{"formula": "Ti3YN4", "sg": "P63/mmc", "xc": "MACE-MPA-0 (machine-learned potential)", "bulk modulus B_0 [GPa]": 236}
{"formula": "Zr2IrRh3", "sg": "R-3m", "xc": "PET-OMat-S (machine-learned potential)", "bulk modulus B_0 [GPa]": 206}
{"formula": "La4AgSe7", "sg": "C2/m", "xc": "SevenNet-0 (machine-learned potential)", "bulk modulus B_0 [GPa]": 51}
{"formula": "CdAl7Ir2Sr2", "sg": "P2/m", "xc": "DFT (PBEsol)", "bulk modulus B_0 [GPa]": 73}
{"formula": "L12 Pt3Cr", "xc": "vdW-DF-cx", "bulk modulus B_0 [GPa]": 266}
{"formula": "HfAl2BaO6", "sg": "P4/mmm", "xc": "MACE-MPA-0 (machine-learned potential)", "bulk modulus B_0 [GPa]": 180}
{"formula": "In7Ti", "sg": "Fm-3m", "xc": "HSEsol", "bulk modulus B_0 [GPa]": 64}
{"formula": "Te", "sg": "Pm-3m", "lab value": "Te (P3121): bulk modulus 23 GPa (298 K, isothermal)", "xc": "HSE06 hybrid DFT", "bulk modulus B_0 [GPa]": 59}